According to HISS, N on O's site near the interface of SiO2 on Si(001) (5.5 Å into the amorphous SiO2 from interface 2, at a site bonded to 2 Si) (remark: one site in one model; shallow levels aren't counted) has an equilibrium trap charge state with E<sub>F</sub> at E<sub>v</sub> of Si of 0.00 e and a q(E<sub>F</sub> = E<sub>C</sub>), Si of -1 e.

According to HSE06, interstitial O near the Si(001)/HfO<sub>2</sub> interface (0.6 Å into the Si from interface 2, the lower (001) face of Si against HfO2, bonded to 2 Si at charge +2, bonded to 2 Si at charge 0) (remark: one site in one model; shallow levels aren't counted) has an equilibrium trap charge state with E<sub>F</sub> at E<sub>v</sub> of Si of 2 e and a q(E<sub>F</sub> = E<sub>C</sub>), Si of 0.00 e.